Computed values

crystal; space group; method; remark; result
orthorhombic RuAuF₇; P2₁2₁2₁; r²SCAN+rVV10; -; "highest magnetic moment on any atom 1.52 μ_B; μ_0M_s 0.00 T; energy of the lowest non-ferromagnetic order relative to the ferromagnetic state -30 meV per magnetic atom"
NbWMn6; P3m1; r²SCAN; -; "highest magnetic moment on any atom 3.96 μ_B; μ_0M_s 0.00 T; unsigned degree of spin polarisation at E_F 0.00 %"
monoclinic RhScNiO₅; P2₁/c; r²SCAN+U; -; "highest magnetic moment on any atom 1.54 μ_B; μ_0M_s 0.00 T; unsigned degree of spin polarisation at E_F 100 %"
monoclinic SrMnC₂O₆; P2₁; r²SCAN+U; -; "highest magnetic moment on any atom 4.32 μ_B; μ_0M_s 0.00 T; energy of the lowest non-ferromagnetic order relative to the ferromagnetic state -7 meV per magnetic atom"
Mn7Co11C2; P42/m; r²SCAN; -; "highest magnetic moment on any atom 3.66 μ_B; μ_0M_s 2.06 T; unsigned degree of spin polarisation at E_F 46 %; energy of the lowest non-ferromagnetic order relative to the ferromagnetic state 61.3 meV per magnetic atom"
monoclinic InGdO₂; C2/c; r²SCAN; -; "highest magnetic moment on any atom 6.85 μ_B; μ_0M_s 0.00 T; energy of the lowest non-ferromagnetic order relative to the ferromagnetic state -4 meV per magnetic atom"
rhombohedral TiAlSe₃; R3m; r²SCAN+rVV10; the magnetic order is undecided; "highest magnetic moment on any atom 0.80 μ_B; μ_0M_s 0.10 T; unsigned degree of spin polarisation at E_F 100 %; energy of the lowest non-ferromagnetic order relative to the ferromagnetic state 0.0 meV per magnetic atom"
tetragonal Cr₇Ge; P4̄m2; r²SCAN; -; "highest magnetic moment on any atom 2.70 μ_B; μ_0M_s 0.23 T; unsigned degree of spin polarisation at E_F 75 %"
tetragonal AuV; P4/mmm; r²SCAN; -; "highest magnetic moment on any atom 2.10 μ_B; μ_0M_s 0.00 T; unsigned degree of spin polarisation at E_F 0.00 %; energy of the lowest non-ferromagnetic order relative to the ferromagnetic state -212.7 meV per magnetic atom"
tetragonal SnTi₃Ho; I4/mmm; r²SCAN; "4f moments left out; the magnetic order is undecided"; "highest magnetic moment on any atom 0.65 μ_B; μ_0M_s 0.14 T; unsigned degree of spin polarisation at E_F 6 %"
PrZn3MnN4; I4/m; r²SCAN; 4f moments left out; "highest magnetic moment on any atom 3.24 μ_B; μ_0M_s 0.42 T; unsigned degree of spin polarisation at E_F 71 %; energy of the lowest non-ferromagnetic order relative to the ferromagnetic state 6 meV per magnetic atom"
rhombohedral In₂FeSe₃S; R3̄m; r²SCAN+rVV10; -; "highest magnetic moment on any atom 3.29 μ_B; μ_0M_s 0.00 T; energy of the lowest non-ferromagnetic order relative to the ferromagnetic state -18 meV per magnetic atom"